When orthorhombic AgAlSeS (I2_12_12_1) is calculated with r2SCAN (remark: signs depend on the cell's orientation), the e14 coefficient is -0.28 C/m², the e25 coefficient is -0.41 C/m² and the e36 coefficient is -0.13 C/m². When tetragonal BiGa2S4 (P4/nnc) is calculated with r2SCAN, the hole polaron coupling constant (Froehlich alpha) is 2.64, the hole polaron stabilization energy is 78 meV, the polaron-renormalised hole mass is 3.3 m_0 and the mean polar LO phonon energy is 28 meV. We ran r2SCAN on perovskite MgNi3C (remark: without LO-TO splitting) and found that its highest phonon wavenumber at q = 0 (without LO–TO splitting) is 573 cm-1. When holes in orthorhombic GeO (Pmn2_1) is calculated with HSE06 with spin–orbit coupling, the thermopower at 900 K for a doping level of 1e+18 cm⁻³ is 614 uV/K, the thermopower at 900 K for a doping level of 1e+19 cm⁻³ is 416 uV/K, the thermopower at 900 K for a doping level of 1e+20 cm⁻³ is 226 uV/K and the thermopower at 900 K for a doping level of 1e+21 cm⁻³ is 79 uV/K. When Ti4GaC3 MAX phase is calculated with r2SCAN, the λe-ph is 0.20, the share of the total EPC constant due to the three lowest-frequency phonon branches is 31 %, the superconducting transition temperature is 0.00 K, the Tc^aniso is 0.00 K, the electronic heat capacity coefficient renormalised by electron-phonon coupling is 4.8 mJ/(K² mol of formula units) and the sum of the spin-up and spin-down DOS at the Fermi energy is 0.21 per eV per atom. When triclinic BaCrP2O7 (P-1) (at 600 K) is calculated with r2SCAN+U, the median group speed of heat-carrying modes in the direction of poorest heat conduction is 1.6 km s⁻¹ and the median phonon lifetime (heat-carrying modes, minimum-κ direction) is 3.4 ps. When the B 1s core level of AlB2-type MgB2 (P6/mmm) (reference: ZrB2, in space group 191) is calculated with r2SCAN, the binding energy EB (EF = 0) is 186.25 eV, the binding energy shift ΔEB is -1.65 eV, the initial-state component of the XPS chemical shift is -1.42 eV and the final-state part of the XPS binding energy shift is -0.22 eV. We ran r2SCAN+rVV10 on Ba3LaInS6 (R-3c) (at 600 K) and found that its median free path ℓ of the phonons that carry heat is 16 nm, its median group velocity of heat-carrying phonons is 2.3 km s⁻¹ and its median heat-carrier lifetime is 5.9 ps.